Ag2In9Sr3 [Immm, #71] by DFT (r2SCAN) → bare intraband plasma frequency ħω_p 3.26 eV, minimum unscreened plasma energy over polarizations 2.51 eV, ħω of the lowest plasmon 10.92 eV, quasi-static Q_LSPR (−ε_1/ε_2) at 633 nm 0.26, solar absorptance α_s (opaque) 35 %, T_vis of a 10 nm film 17 %
O5SbTl5 [Cmc2_1, #36] by DFT (r2SCAN) → energy separation between the two highest valence bands 0.00 eV
Ca2O4Rh [Cmmm, #65] by hybrid DFT (HSE06) → calculated E_g 1.55 eV
Au4Pd5 [C2/m, #12] by DFT (r2SCAN) (remark: metallic, and in good metals electrons carry most of the heat) → B/G 5.18, longitudinal elastic wave velocity (v_l) 3.76 km/s, shear wave velocity 1.47 km/s, Debye-averaged speed of sound 1.67 km/s, T_D 197 K, theoretical minimum κ_L 0.59 W m⁻¹ K⁻¹
Cs2S2O3·H2O [C2/m] by DFT (r2SCAN) → stiffness coefficient c44 8.4 GPa, stiffness coefficient c55 6.6 GPa, stiffness coefficient c66 7.6 GPa, stiffness coefficient c15 -4.0 GPa, stiffness coefficient c25 3.2 GPa, stiffness coefficient c35 -3.8 GPa
Mg2O6PSc [C2/c, #15] by DFT (r2SCAN) → conduction-band effective mass 27.00 mₑ
Co3Sb4O6F6 [R3] by hybrid DFT (HSE06) → calculated E_g 3.67 eV
Au6BaSi [R-3m, #166] by DFT (r2SCAN) → imaginary part of the dielectric constant due to interband transitions at 0.5 eV 28, imaginary part of the dielectric constant due to interband transitions at 0.75 eV 29, imaginary part of the dielectric constant due to interband transitions at 1 eV 21, imaginary part of the dielectric constant due to interband transitions at 1.25 eV 22, imaginary part of the dielectric constant due to interband transitions at 1.5 eV 18, imaginary part of the dielectric constant due to interband transitions at 2 eV 24
Y5CuAl4 [P4/mmm] by DFT (r2SCAN) → lightness (L*) 81, CIE a* 1, b* (CIELAB color) 2, C* 2
AlAu3Ba2Ga4 [P-4m2, #115] by DFT (r2SCAN) → bare intraband plasma frequency ħω_p 4.49 eV, minimum unscreened plasma energy over polarizations 3.28 eV, ħω of the lowest plasmon 11.66 eV, quasi-static Q_LSPR (−ε_1/ε_2) at 633 nm 0.31, solar absorptance α_s (opaque) 38 %, T_vis of a 10 nm film 28 %
BaZnO2 [R-3m] by DFT (r2SCAN) → number of electrons in occupied 5p states per Ba atom 5.9, centroid of the occupied Ba 5p PDOS (E_VBM = 0) -10.21 eV, number of electrons in occupied 3d states per Zn atom 9.8, centroid of the occupied Zn 3d PDOS (E_VBM = 0) -5.65 eV, number of electrons in occupied 2p states per O atom 5.4, centroid of the occupied O 2p PDOS (E_VBM = 0) -1.31 eV
Ca3YPt8 [R3m] by DFT (r2SCAN) → G 65.6 GPa, Young's modulus E 172 GPa, Poisson's ratio (μ) 0.31, volumetric mass density 13.1 g/cm^3, B 154 GPa, universal anisotropy index A^U 0.27